First-principles data

- clean Mo(110), surface Mo atom (bonded to 10 Mo, and to Br of the adsorbate; level with the adsorbate-free surface's top heavy atom; one of 3 alike) beside adsorbed atomic Br, areal coverage of 0.89 per square nanometer: RPBE ΔSCF on r2SCAN+rVV10 geometries core-level Mo 3d5/2 binding energy (from the Fermi level, calibrated to one measured line) 227.70 eV, core-level Mo 3d5/2 binding-energy shift (relative to the substrate's own line) -0.20 eV